Calculated properties

* CaRuBN (#129): r2SCAN formation energy -0.80 eV per atom
* LiBr7 (lithium bromide) (#2): r2SCAN+rVV10 formation energy -0.40 eV per atom
* Ag2MnF8 (silver manganese fluoride) (#164): r2SCAN+U formation energy -1.80 eV per atom
* Tl2MnTeO6 (#163): r2SCAN+U+rVV10 formation energy -1.35 eV per atom
* C24H46Cl2P2Pd (P-1): r2SCAN+rVV10 formation energy -0.20 eV per atom
* Heusler Co2ZnGe: r2SCAN formation energy -0.03 eV per atom
* CsPb2CeCl8 (cesium lead cerium chloride) (#10): r2SCAN+U formation energy -1.92 eV per atom
* Sc6Zr2Ag (P-62m): r2SCAN formation energy -0.04 eV per atom
* TlPuO3 (Fd-3m): r2SCAN formation energy -2.33 eV per atom
* LaRh5 (Imma): r2SCAN formation energy -0.34 eV per atom
* Nb2V4Sn3C3 (niobium vanadium tin carbide) (#15): r2SCAN formation energy -0.40 eV per atom
* ZrNbZn17 intermetallic (#160): r2SCAN formation energy -0.10 eV per atom
* C4H18B12 (#15): r2SCAN+rVV10 formation energy -0.12 eV per atom
* Gd3Ga2 intermetallic (#140): r2SCAN formation energy -0.57 eV per atom
* YScAg2 intermetallic (#225): r2SCAN formation energy -0.28 eV per atom
* La4CoInBi intermetallic (#63): r2SCAN formation energy -0.57 eV per atom
* RbPuCl5 (C2/c): r2SCAN+rVV10 formation energy -2.19 eV per atom
* Sr2Rh2Sb (C2/c): r2SCAN formation energy -0.68 eV per atom
* Ti10Ge7 (titanium germanide) (#162): r2SCAN formation energy -0.74 eV per atom
* Pt3TeS8 (#166): r2SCAN+rVV10 formation energy -0.26 eV per atom
* Cs3As2Cl9 (P-3m1): r2SCAN+rVV10 formation energy -1.61 eV per atom
* MoFe2Pt5 intermetallic (#55): r2SCAN formation energy -0.28 eV per atom
* CeEuNi2Sn4 intermetallic (#38): r2SCAN formation energy -0.60 eV per atom
* Ca2MgAg3Ga4 intermetallic (#115): r2SCAN formation energy -0.30 eV per atom
* La5AsTe4 (I4/mmm): r2SCAN+rVV10 formation energy -1.85 eV per atom
* C18H16BrNO2 (#2): r2SCAN+rVV10 formation energy -0.15 eV per atom
* La2NiPt3Sb4 (lanthanum nickel platinum antimonide) (#115): r2SCAN formation energy -0.91 eV per atom
* CaMg4In2 intermetallic (#136): r2SCAN formation energy -0.23 eV per atom
* Li2Tl2PuSe4 (lithium thallium plutonium selenide) (#12): r2SCAN+rVV10 formation energy -1.15 eV per atom
* Hf4Mn3Rh intermetallic (#10): r2SCAN formation energy -0.24 eV per atom
* Sc3Co2Al intermetallic (#123): r2SCAN formation energy -0.39 eV per atom
* La2CuAu3Zn4 (P-4m2): r2SCAN formation energy -0.52 eV per atom